Calculated properties

## V₂NiPt₂Pd in Pmm2
r2SCAN results
mean distance from Ni to its 12 nearest neighbours: 2.629 Å

## Co₂Ni₄Pt₃ in C2/m
r2SCAN results
mean distance from Ni to its 12 nearest neighbours: 2.592 Å
mean distance from Co to its 12 nearest neighbours: 2.588 Å